Simulation summary

Q: What does GFN1-xTB (tight binding) give for SnGe (space group I-4m2, #119) (+2% axial strain in the [110] direction)?
A: The atomic volume is 20.1 Å³/atom.